Q: What does DFT (LDA) give for rhombohedral CaSr2Br6 (R-3m)?
A: The enthalpy of formation is -2.54 eV/atom.

Q: What does DFT-r2SCAN give for cubic Cu7Ag (Fm-3m)?
A: The lowest q = 0 optical phonon frequency ν_opt (minus sign if imaginary) is 91.27 cm-1.

Task: estimate the SG4 result for trigonal YScInN3 (P3m1).
Answer: elastic stiffness constant C33 343.1 GPa, elastic stiffness constant C44 91.65 GPa, ν (Hill average) 0.257, isotropic aggregate V_P 7.196 km s⁻¹, polycrystalline shear wave velocity 4.114 km s⁻¹ and Debye characteristic temperature from elastic data 584.3 K

Q: What does AM05 give for TaPt2Ag (I4/mmm)?
A: The mean atomic volume is 15.5 Å3/atom.

Q: What does DFT-PBEsol give for Sr2Cu2TiSe5 (C2/m)?
A: The density of states within about 0.2 eV of the Fermi energy is 0.216 states/eV per atom, the modulus of rigidity (Hill average) is 25.97 GPa, the Hill-averaged Young's modulus is 67.08 GPa, the ν (Hill average) is 0.291, the isotropic aggregate V_P is 3.954 km s⁻¹ and the polycrystalline shear wave velocity is 2.145 km s⁻¹.

Q: What does PBEsol+D3 give for orthorhombic GaAl2P2N (Imm2)?
A: The theoretical E_g (direct) is 0.816 eV.

Q: What does r2SCAN+SOC give for tetragonal LaAu2Zn2 (I4/mmm) (+0.5% uniaxial strain along [001])?
A: The mean atomic volume is 20.7 Å3/atom.

Task: estimate the DFT (LDA) result for tetragonal Y2BiO2 (I4/mmm).
Answer: density of states within about 0.2 eV of the Fermi energy 0.118 states/eV per atom

Q: What does DFT-r2SCAN give for orthorhombic Zr6Cr3IrPt2 (Cmmm)?
A: The density ρ is 10.00 g/cm³, the mean nearest-neighbour (NN) spacing is 2.829 Å, the a-axis lattice constant is 4.678 Å, the unit cell dimension b is 14.02 Å, the lattice parameter c is 6.510 Å and the mean bond length at the Pt site for 14-fold coordination is 3.049 Å.

Task: estimate the SCAN+rVV10 result for trigonal CsPbO6I (P312).
Answer: theoretical E_gap 1.96 eV

Task: estimate the DFT-PBEsol result for tetragonal europium dicarbide (I4/mmm).
Answer: lowest q = 0 optical phonon frequency ν_opt (minus sign if imaginary) 247.6 cm-1

Task: estimate the DFT-r2SCAN result for monoclinic V5Mo (P2/m).
Answer: density of states within about 0.4 eV of the Fermi energy 1.319 states/eV per atom and highest Γ-point phonon frequency of the simulation cell 292.5 cm-1

Q: What does DFT (LDA) give for tetragonal AgCuTlInTe4 (I-4)?
A: The lowest q = 0 optical phonon frequency ν_opt (minus sign if imaginary) is 34.83 cm-1.

Task: estimate the DFT-r2SCAN result for tetragonal B5N4P (I-4) (+2.4% uniaxial strain along [001], other dimensions held).
Answer: ΔE vs. the undeformed cell 7.595 meV/atom and uniaxial tensile stress (negative in compression) 14.97 GPa

Q: What does DFT-HSE06 give for rhombohedral ZnHgSi2O6 (R3)?
A: The theoretical E_gap is 3.70 eV.

Task: estimate the HLE16 result for tetragonal K2AlH5 (P4/mmm).
Answer: hole conductivity effective mass (directional harmonic mean) 1.395 m_0